B on the Al site paired with S on the N site (BAl–SN) in 2H-AlN (charge -1, atom: B with 3 N at 1.68 to 1.69 Å and 2 Al at 2.19 to 2.20 Å, part of the defect) was studied in PBEsol ΔSCF on r²SCAN geometries (remark: such values missed their lab check, which had only other elements), where its B 1s XPS chemical shift vs. B on the Al site (q = 0) equals -2.93 eV. Within r²SCAN, Ti substituted at Sc sites of the Al$_3$Sc(111)/3C-SiC(111) coincidence interface, Si-terminated on the 3C-SiC side (one solute per 1.16 nm² of interface, lattice-matched at 4:13 surface cells with a 13.9° twist, mismatch strain of 4.1% and 4.1% taken up by SiC) (remark: this method missed its lab check; an idealized interface, with no sites tried inside the SiC; the conductor would break within itself first; includes a transfer of charge that parted faces wouldn't have) is found to have a Rice-Wang embrittlement energy per solute atom, signed negative for embrittlers and positive for cohesion enhancers, solute ending up on the SiC fracture surface of 2.72 eV and a segregation-induced change in W$_{sep}$ per unit area (solute staying on the SiC fracture surface) of 0.38 J/m2. Within binary-encounter-Bethe (BEB) theory on G0W0 levels//ωB97X-D3(BJ), gaseous Si(iPr)4 (name: tetraisopropylsilane) (remark: not checked against measurements) is found to have a Maxwell-averaged electron ionisation rate coefficient ⟨σv⟩ at T$_e$ = 2 eV of 8.7e-16 m³/s, a Maxwell-averaged electron ionisation rate coefficient ⟨σv⟩ at T$_e$ = 3 eV of 7.6e-15 m³/s, a Maxwell-averaged electron ionisation rate coefficient ⟨σv⟩ at T$_e$ = 5 eV of 5.2e-14 m³/s and a Maxwell-averaged electron ionisation rate coefficient ⟨σv⟩ at T$_e$ = 10 eV of 2.8e-13 m³/s. Within a mean-field microkinetic model on rev-vdW-DF2 (worse than guessing on published processes), the Ti(C$_6$H$_6$)$_2$/SiH$_3$Cl thermal ALD process for TiSi$_2$ on Si-terminated C49 TiSi$_2$(021) (a < c < b setting) (doses: 10 Pa for 2 s then 100 Pa for 10 s, with 5 s purges) (remark: this model missed its lab check; growth from the precursor alone may be false; the model has no sink for the precursor's carbon, so any that stays limits growth; some by-products' volatility is assumed; saturation is unsure, as dense layers rebuild the surface; no growth of TiSi2, with solid SiC favoured; that may be false, as this functional puts deposition too far uphill; the lack of growth may be false, as a ligand can't leave in the model) is found to have a net Si deposition per ALD cycle at 100 °C of 0.00 atoms/nm², a net Ti deposition per ALD cycle at 100 °C of 0.00 atoms/nm², a net Si deposition per ALD cycle at 200 °C of 0.00 atoms/nm², a net Ti deposition per ALD cycle at 200 °C of 0.00 atoms/nm², a net Si deposition per ALD cycle at 300 °C of 0.00 atoms/nm² and a net Ti deposition per ALD cycle at 300 °C of 0.00 atoms/nm². fluorine substituting for oxygen in amorphous indium gallium zinc oxide (In:Ga:Zn = 1:3:6) was studied in HSE (remark: a learned potential made the glass; not checked against measurements; a lower hop is often missed; one hop doesn't show how mobile it is), where its σ over sites of the minimum single-hop migration barrier, F at q = +1 equals 0.54 eV. the reaction Ni(tmeda)Cl2* → Ni(tmeda)Cl* + Cl* on Al-terminated Ni2Al3(10-11) (tmeda: tetramethylethylenediamine) was studied in harmonic transition-state theory on rev-vdW-DF2 (remark: this method missed its lab check on barriers; it probably has a faster way to split), where its log10 of the forward rate constant in s⁻¹ at 200 °C equals 12.2, its log10 of the forward rate constant in s⁻¹ at 300 °C equals 12.2, its log10 of the forward rate constant in s⁻¹ at 400 °C equals 12.2, its log10(k$_{rev}$/s⁻¹) at 300 °C, per site at unit coverages equals 6.8 and its base-10 logarithm of the reactive sticking coefficient at 300 °C equals 0.0. an unsupported 6-cation-layer slab model of the rutile (P42/mnm) GeO$_2$ (101) surface (cell: 2×1, cell area: 46 Å², HF uptake: 5 per face per cell) was studied in r²SCAN+rVV10 (remark: not checked against measurements; some molecules are loosely bound and turn easily; sensitive to the arrangement of H), where its absolute difference in E$_{vac}$ between the top and bottom surfaces equals 0.52 eV and its ionization potential change ΔI compared with the bare slab (bulk valence band top to vacuum level, both faces averaged) equals 0.12 eV. Within HSE06 on r²SCAN geometries, a Ga atom (bonded to 4 O; 3.54 Å from the defect) at an O vacancy with one H 2.6 Å away (charge -1; as H on metal; the missing O was bonded to 1 In and 2 Ga; the metals nearest to the vacant site are Ga at 1.4 Å, In at 1.9 Å, Ga at 2.1 Å, Zn at 3.1 Å and Ga at 3.4 Å) in In-Ga-Zn oxide (amorphous, 1:4:1 metal atomic ratio) (remark: such values missed their lab check; a learned potential made the glass; metals trap two of the electrons, and in HSE06 such forms are almost never as stable as charge +1) is found to have a ⁷¹Ga C_Q of -19.5 MHz. Vacancy-mediated Sn diffusion in VN in P$\bar{6}$m2, hexagonal (N-site substitutional–vacancy pair, vacancy also on the N site) was studied in RPBE on r²SCAN geometries (remark: not checked against measurements; a structure wasn't relaxed in its final electronic state; an upper bound; activation energies built on it missed their lab check), where its migration energy in the (001) plane equals 3.50 eV, its upper bound on the migration barrier for three-dimensional diffusion equals 3.73 eV and its highest transition-state energy among the impurity hops, referenced to the ground-state impurity–vacancy complex equals 2.32 eV. The reaction O-Si(OEt)3* + H2 → O-SiH(OEt)2* + EtOH (co-reactant's ligand exchange; following O-H* + Si(OEt)4 → O-Si(OEt)3* + EtOH; the grafted Si is bonded to one O of the surface) on low-cristobalite SiO$_2$(101) carrying 4.9 single (Q³) SiOH groups per 100 Å² (cell area 1.63 nm²) was studied in transition-state theory on r²SCAN+rVV10 (remark: this method missed its lab check on barriers), where its decadic logarithm of the rate of passage over the barrier (s⁻¹ per empty site) starting from gas at 1 Torr and 100 °C equals -23.7, its decadic logarithm of the rate of passage over the barrier (s⁻¹ per empty site) starting from gas at 1 Torr and 200 °C equals -17.9, its decadic logarithm of the rate of passage over the barrier (s⁻¹ per empty site) starting from gas at 1 Torr and 300 °C equals -14.1 and its decadic logarithm of the rate of passage over the barrier (s⁻¹ per empty site) starting from gas at 1 Torr and 400 °C equals -11.4. Within r²SCAN+rVV10, a free-standing (011) film of 8 cation layers cut from polar orthorhombic (Pca21) ZrO2 (polar axis c, 1×2 cell, with 1 × (F⁻ added on the positive face and O replaced by F on the negative face) per 76 Å² cell) (remark: not checked against measurements; includes the effect of the field from its faces' net charge; the bare film is only metastable; it may have no barrier to the lower form; only metastable) is found to have a reaction energy per pair of surface charges added to the bare film, consuming HF and releasing H$_2$O (negative = favorable) of -4.562 eV. Within HISS, H_i near the HfO$_2$/SiO$_2$/Si$_{0.5}$Ge$_{0.5}$(001) interface (Si$_{0.5}$Ge$_{0.5}$ strained to Si) (1.3 Å into the amorphous SiO2 from interface 1, the upper (001) face of Si0.5Ge0.5 against SiO2, bonded to 1 Si at charge +1, bonded to 1 Si at charge -1, Fermi level at the VBM of Si0.5Ge0.5, against H2 molecules) (remark: one site in one model; not checked against measurements) is found to have a formation energy (q = -1) of 0.93 eV. Within GGA-PBEsol, an atomic B adsorbate on the (0001)-oriented surface of Ru in P6$_3$/mmc, hexagonal (unreconstructed, with the B step (close-packed, with a triangular microfacet), on the vicinal (01-19) surface with terraces 10.5 Å wide on average, between A and B steps in turn, one B per 8.1 Å of step, with B at the step, in an fcc hollow, bonded to 2 Ru of the step's edge and 1 Ru of the terrace) (remark: not checked against measurements; on a coarse k-mesh; may be a saddle) is found to have a relative energy ΔE with respect to the preferred site at the step of 0.77 eV. Within optB88-vdW//rev-vdW-DF2, the reaction CH2CH* + O* → C2H2* + OH* on Ir(100) (remark: not checked against measurements) is found to have a reaction energy relative to isolated adsorbed species, without coadsorbate interactions of -0.80 eV. Within r²SCAN-D4/SMD//B3LYP-D4, the wet-etch step in which aqueous OH⁻ and N(CH$_3$)$_4$⁺ together break the Si-Ge bond of the SiGe model Si(GeH$_3$)$_3$-GeH$_3$ (3 more waters included explicitly, 1 mol dm⁻³ etchant with its components already associated, proceeds associatively) (remark: this method missed its lab check) is found to have a ΔG$_{RC}$ relative to isolated reactants (T = 25 °C) of 30.7 kJ/mol, a ΔG$_{TS1}$ relative to the sum of the isolated reactants (Si–O bond making, T = 25 °C) of 50.7 kJ/mol, a Gibbs free energy of the first intermediate (adduct) relative to the separated reactants at 25 °C of 39.8 kJ/mol, a relative Gibbs energy ΔG of INT2 (bond cleaved, incoming group bound to the central atom, 25 °C, separated reactants as zero) of 27.6 kJ/mol, a TS3 free energy referenced to the free reactants (H transfer, 25 °C) of 23.4 kJ/mol and a G$_{rel}$ of the product complex (25 °C, reference: infinitely separated reactants) of -39.2 kJ/mol. sphalerite-type GaN with Sr and Ge occupying 12.5% and 12.5% of the cation sublattice, respectively (fully relaxed Ga$_{36}$Sr$_6$Ge$_6$N$_{48}$ supercell, one special quasi-random structure) was studied in r²SCAN+rVV10, where its effective coordination number around Ga equals 3.9, its mean Ga bond length equals 1.957 Å, its effective coordination number around Ge equals 3.9, its mean Ge bond length equals 1.884 Å, its effective coordination number around Sr equals 4.0 and its mean Sr bond length equals 2.374 Å. Within transition-state theory on HSE06-D3(BJ)//r²SCAN+rVV10, the reaction Ga(C2H5)3(g) → Ga(C2H5)2* + C2H5* (dissociative adsorption; Ga(C2H5)2 goes to the As atom and C2H5 to the In atom) at two bonded surface atoms (bare In and bare As) on unpassivated clean InAs(110) surface (1.57 nm² supercell) (remark: r2SCAN+rVV10 missed its lab check on barriers; a higher saddle may lie on the way; a lower path may exist) is found to have a log k (base 10, s⁻¹) referenced to the adsorbed state, T = 400 °C of 8.0, a log k (base 10, s⁻¹) referenced to the adsorbed state, T = 550 °C of 8.7 and a log k (base 10, s⁻¹) referenced to the adsorbed state, T = 700 °C of 9.2. Vacancy-mediated Ta diffusion in IrAl in Pm$\bar{3}$m, cubic (Al-site substitutional–vacancy pair, vacancy also on the Al site) was studied in optB86b-vdW on r²SCAN geometries (remark: not checked against measurements; activation energies built on it missed their lab check), where its migration barrier in all three dimensions equals 3.70 eV and its highest transition-state energy among the impurity hops, referenced to the ground-state impurity–vacancy complex equals 3.70 eV. Mg on the Si site paired with a Si-on-N antisite defect (MgSi–SiN) in beta-Si$_3$N$_4$ (nitrogen site having 3 silicon neighbours, mean distance 1.73 Å, excess of spin-up over spin-down worth 1 μB at charge 0 and 0 μB at charge -1, charge -1 relaxed to a metastable form) was studied in HISS + one-dimensional multiphonon theory with HSE06 coupling (remark: such values missed their lab check badly, and real capture can be far faster), where its σ$_n$ (direct multiphonon, 300 K, q = 0) equals 1.8e-19 cm². Within r²SCAN, a Zn atom (bonded to 4 O; 2.73 Å from the defect) at interstitial H (charge +1; as a hydroxyl; nearest metals Zn at 2.4 Å, Zn at 2.4 Å, Zn at 2.5 Å, Zn at 2.5 Å and Zn at 2.7 Å) in amorphous gallium zinc oxide with an atomic Ga:Zn ratio of 1:5 (remark: not checked against measurements; a learned potential made the glass; without the cell's charged background, about 0.2 eV higher per unit of positive charge; with the core hole its sign may differ) is found to have an initial-state Zn 1s core-level shift (CLS) from the mean Zn binding energy in the defect-free film of -0.13 eV and an initial-state chemical shift of the Zn 1s XPS binding energy from the same atom's defect-free value of 0.14 eV. Within rev-vdW-DF2, the elementary step Mo(NH)(PF$_3$)* → Mo(PF$_3$)* + NH* on the Mo/N termination of β-Mo$_2$N(001) (remark: this method missed its lab check; close to its periodic image, so may depend on the cell's size; only an estimate, as no saddle converged; the top lies below the separated reactants or products) is found to have an activation barrier relative to the adsorbed reactant of 0.24 eV. Ir on the Si site (IrSi) in zinc-blende SiGe (an ordered alloy, charge 0, spin 1/2, about C3v symmetry, nucleus: Ir with 4 Ge at 2.38 to 2.39 Å, part of the defect and with the most spin) was studied in PBEsol on HSE06 geometries (remark: transition-metal guests' couplings missed their lab check; the orbital term is left out, and may be large; the isotropic part lacks core polarization), where its anisotropic ¹⁹³Ir hyperfine constant b (A∥ = a + 2b) equals 13.4 MHz. Within rev-vdW-DF2, the dissociation of adsorbed CHNH$_2$ into adsorbed CNH$_2$ and H on Pt(111) (remark: not checked against measurements) is found to have a reaction energy relative to isolated adsorbed species, without coadsorbate interactions of -0.40 eV. Within RPBE//rev-vdW-DF2, surface-bound SiH$_3$N(C(CH$_3$)(NCH(CH$_3$)$_2$))(CH(CH$_3$)$_2$) splitting into surface-bound iPr-amd and SiH$_3$ on NiSi(010) with Ni/Si termination (axes b < a < c) (iPr-amd: N,N'-diisopropylacetamidinate) (remark: not checked against measurements; a lower, chelated state may have been missed; a pose with a barely broken bond is lower; may include a sideways shift of the top layer, which this method favours) is found to have a reaction energy relative to isolated adsorbed species, without coadsorbate interactions of -0.66 eV. A C atom (bonded to H and 2 C; one of 7 alike) of intact adsorbed MgCp2 on hydroxylated α-Al$_2$O$_3$(0001) surface with 15.3 bridging OH groups per nm² (adsorbate coverage of 0.73 per nm²) was studied in HSE06 ΔSCF on r²SCAN+rVV10 geometries (remark: not checked against measurements; partly dissociated, with a bond stretched by over 18%), where its C 1s binding energy shift relative to C bonded to H, 2 C and Mg in gas-phase MgCp2 equals -3.10 eV. A Si atom (bonded to 3 N at 1.77 to 1.85 Å; 0.0 Å from the defect's centre; 5.2 Å into the amorphous Si3N4 from the interface at the N face (000-1) of GaN) at a Si dangling bond (backed by three N) (charge -1; 5.2 Å into the amorphous Si3N4 from the interface at the N face (000-1) of GaN) in a stack of Si$_3$N$_4$/GaN (polar faces) was studied in HSE06 ΔSCF (remark: atoms' shifts narrowly missed their lab check; one small model of the interface; the frozen core made Si's shifts 12% too large in test molecules), where its Si 2p XPS peak shift toward higher binding energy from the average position inside the amorphous Si$_3$N$_4$ before the defect is introduced equals -2.55 eV. Within ωB97M-V//ωB97X-D3(BJ), gas-phase abstraction from Sn(CH$_3$)$_4$ by NH$_2$ to form Sn(CH$_2$)(CH$_3$)$_3$ and NH$_3$ is found to have a Δ$_r$H(298 K) of -17.4 kJ/mol, a ΔG$_{rxn}$ (100 °C, 1 bar) of -29.2 kJ/mol, a ΔG$_{rxn}$ (200 °C, 1 bar) of -32.3 kJ/mol, a ΔG$_{rxn}$ (300 °C, 1 bar) of -35.4 kJ/mol and a ΔG$_{rxn}$ (400 °C, 1 bar) of -38.5 kJ/mol. Within RPBE//rev-vdW-DF2, the reaction Al(dmap)(CH$_3$)* → Al(CH$_3$)* + dmap* on Al-terminated NiAl(100) (dmap: 1-dimethylamino-2-propoxide) (remark: the barrier may be far too high, as the path may not begin at the reactant's lowest pose; DFT didn't follow the whole path) is found to have an activation barrier relative to the adsorbed reactant of 0.59 eV. Ta on the Ti site (TaTi) in TiC in Fm$\bar{3}$m, cubic was studied in RPBE on r²SCAN geometries (remark: not checked against measurements), where its dissolution energy of Ta with elemental bulk Ta and Ti as reference states equals -0.15 eV. Within GGA-PBEsol, an isolated Mn adatom at the A-type step (square microfacet) of Os(0001) (remark: the same calculation in r2SCAN+rVV10 missed its lab check on metal adatoms) is found to have a step-foot adsorption energy, E$_{ads}$ = E(slab+atom) − E(slab) − E(atom) of -5.198 eV. An O atom (bonded to 1 In and 2 Ga; 3.97 Å from the defect) at interstitial H (charge +1; as a hydroxyl; nearest metals Ga at 2.4 Å, Ga at 2.5 Å, Ga at 2.6 Å, In at 2.8 Å and Ga at 2.8 Å) in amorphous indium gallium oxide with an atomic In:Ga ratio of 1:5 was studied in r²SCAN (remark: not checked against measurements; a learned potential made the glass; without the cell's charged background, about 0.2 eV higher per unit of positive charge; with the core hole its sign may differ), where its initial-state O 1s core-level shift (CLS) from the mean O binding energy in the defect-free film equals -0.37 eV and its initial-state chemical shift of the O 1s XPS binding energy from the same atom's defect-free value equals 0.25 eV. an isolated W adatom at the A-type step (square microfacet) of Ag(111) was studied in transition-state theory on r²SCAN+rVV10 (remark: this method missed its lab check on barriers; the adatom is metastable, as it's lower once it enters or rearranges the surface), where its step-down hop rate per path at 25 °C equals 1300 s⁻¹, its step-down hop rate per path at 100 °C equals 84000 s⁻¹, its step-down hop rate per path at 250 °C equals 9.6e+06 s⁻¹ and its step-down hop rate per path at 400 °C equals 1.3e+08 s⁻¹.